Calculated properties

[r²SCAN+rVV10] Au2 Ca1 F12 (C2): K0 = 20 GPa
[r2SCAN meta-GGA] WMo8 (I4/mmm): K0 = 279 GPa
[r²SCAN+U] FeIrO4 (I41md): K0 = 225 GPa
[r2SCAN meta-GGA] Ca4InGeN2 (Amm2): K0 = 55 GPa